Compound & Symmetry & Functional & Volume [Å³ per atom] \\
\hline
HgZnCdSe₃ & Cc, No. 9 & Stillinger-Weber (force field) & 26.1 \\
Ba₂Sr₂P₂O & I4/mmm, No. 139 & PBEsol & 27.5 \\
BaMgAuAg & R3m, No. 160 & MACE-MPA-0 (machine-learned potential) & 28.5 \\
NaAg₃TiSe₄ & P-43m, No. 215 & PET-OMAD-S (machine-learned potential) & 25.9 \\
ScBiS₃ & R3c, No. 161 & PBEsol & 23.3 \\
BaScAgSe₃ & Cmcm, No. 63 & r2SCAN+D3(BJ)-ATM & 25.2 \\
V₃Ta₂MoC₆ & P4mm, No. 99 & OFR2 & 10.0 \\
Zr3NbO8 & P-43m & MACE-MPA-0 (machine-learned potential) & 11.6 \\